DFT results

Experimentally, In2Te3 (F-43m) has a formation enthalpy of -47.4 kcal/mol (298 K, combustion calorimetry). At the r2SCAN+D4 level, orthorhombic In2Te3 (space group #44) shows a formation energy of -0.43 eV/atom.